DFT results

According to r2SCAN meta-GGA, Mg10Si3O14F4 (space group Pnnm) has a ΔE_f of -3.2 eV atom⁻¹.

At the r2SCAN meta-GGA level, CaMg₅Rh₆ (space group Immm) shows a ΔE_f of -0.4 eV atom⁻¹.

At the r2SCAN meta-GGA level, LuYO3 (space group C2) shows a ΔE_f of -3.9 eV atom⁻¹.

At the r2SCAN+rVV10 level, Na2Y2HfSe6 (space group C2/m) shows a ΔE_f of -1.8 eV atom⁻¹.